Formula, Symmetry, Case, Method, Remark, Highest zone-center phonon [cm-1]
Zn2SbV3O8, R-3m, -, PET-OMat-S (machine-learned potential), not the ground state; without LO-TO splitting, 580
triclinic tetrathiafulvalene (C6H4S4), -, under an applied pressure of 1.5 GPa, r2SCAN+D3(BJ), without LO-TO splitting, 3241